{"formula": "amorphous GaZnO_x (Ga/Zn = 1/5)", "case": "Zn atom (bonded to 4 O at 1.87 to 2.09 Å), pristine, quenched model 7", "xc": "r2SCAN", "remark": "such values missed their lab check; a learned potential made the glass", "C_Q(⁶⁷Zn) [MHz]": -26.0, "electric field gradient asymmetry parameter": 0.57}